formula  space group  system  measured  theory  result
orthorhombic CuSbS  Pnma, orthorhombic  niobium substitutional on antimony, 1-in-8 replacement  -  HSE06  calculated widest DOS gap near the Fermi level EF 0.492 eV; calculated electronic gap between occupied and empty levels 0.492 eV; net spin magnetisation per cell 2 μB; largest atomic spin magnetic moment 1.399 μB
monoclinic SiGe(010) slab  Cm, monoclinic  H-capped slab of thickness 3.9 Å  Si0.5Ge0.5 (alloy, amorphous): optical gap = 1.45 eV (film, hydrogenated a-Si,Ge:H, about 50 at.% Ge, glow discharge, Tauc plot)  GGA-PBEsol  calculated energy gap 2.0 eV
orthorhombic Ba-Mg-Au compound BaMg5Au2(010) slab  Immm, orthorhombic  12.4 Å thin film  -  r²SCAN  DOS near EF (about ±0.2 eV) 0.535 states/eV per atom
monoclinic Fe-Ir-Rh compound Fe2IrRh6(001) slab  C2/m, monoclinic  12.9 Å thin film  -  MACE-MPA-0 (machine-learned potential)  E_surf 2.1 J m-2
rhombohedral rhodium nickel silicide (Rh4NiSi2)  R-3m, rhombohedral  aluminum substitutional on silicon, 1-in-8 replacement  -  HSE06  DOS near EF (about ±0.4 eV) 0.328 states/eV per atom; DOS spin polarization near EF -9.81 %
monoclinic TaMo3Se7Cl  Cm, monoclinic  far configuration  -  rVV10  DOS near EF (about ±0.4 eV) 0.386 states/eV per atom; pair interaction energy (negative = attractive) -0.936 eV
2H-vanadium(IV) sulfide  P6_3/mmc, hexagonal  nanosheet, 3L  -  r²SCAN+rVV10  electron work function 5.9 eV
tetragonal Ta-Rh-Pt compound Ta5RhPt4  P4/mmm, tetragonal  neutral platinum-site vacancy (site 2 of 2), supercell size: 40 atoms  -  r²SCAN  DOS near EF (about ±0.4 eV) 0.632 states/eV per atom